Computed values

The (010) surface of sinoite (disilicon dinitride oxide) (8.3 Å thick film) was studied in DFT (PBE), where its electron affinity equals 3.58 eV.